DFT results

G₀W₀@r2SCAN (with r2SCAN's spin-orbit coupling added) run on YSbS3 in P21/c finished: calculated spin-orbit-corrected G0W0 minimum direct gap = 2.88 eV, calculated difference between the direct and fundamental band gaps (G0W0+SOC) = 0.55 eV
G₀W₀@r2SCAN (with r2SCAN's spin-orbit coupling added) run on ZnAl2Te4 in I-4 finished: calculated spin-orbit-corrected G0W0 minimum direct gap = 2.77 eV, calculated difference between the direct and fundamental band gaps (G0W0+SOC) = 0.09 eV